Computed values

According to PET-OMat-S (machine-learned potential), Fe3SeO6 (space group R3) has a lowest zone-centre optic mode frequency (negative when imaginary) of 124.6 cm^-1.
At the GFN1-xTB (tight binding) level, Pb6SSe2Te3 (space group C2/m, monoclinic) (ε_biax = +2.4% in the (001) plane) shows an elastic strain energy of 8.014 meV per atom and a mean in-plane stress σ∥ (positive = tensile) of 1.945 GPa.
At the MACE-MPA-0 (machine-learned potential) level, Sr2ZrRuO6 (space group I4/m, tetragonal) (ε_biax = -1.5% in the (001) plane) shows an elastic strain energy of 4.911 meV per atom and a mean in-plane stress σ∥ (positive = tensile) of -3.939 GPa.
According to DFT-PBEsol, a 2D slab of InGaSe2 (+2% uniaxial strain along the shortest lattice vector, other dimensions fixed) has a lowest zone-centre optic mode frequency (negative when imaginary) of 43.82 cm^-1.
At the DFT-PBE level, HfZrTiN3 (space group P-6m2, hexagonal) (ε_biax = -1% in the (0001) plane) shows an electronic density of states near the Fermi level (within about 0.4 eV) of 0.312 states/eV per atom, an elastic strain energy of 4.441 meV per atom and a mean in-plane stress σ∥ (positive = tensile) of -6.163 GPa.
At the SevenNet-0 (machine-learned potential) level, Mg2ZrTiO6 (space group P4/mmm, tetragonal) shows a lowest zone-centre optic mode frequency (negative when imaginary) of -310.2 cm^-1.
At the MS2 level, SiGe (space group R-3m, rhombohedral) shows a cell volume per atom of 21.4 Å^3/atom.
At the PET-OMat-S (machine-learned potential) level, MgSb2 (space group Amm2, orthorhombic) shows an E_f of -0.01 eV per atom.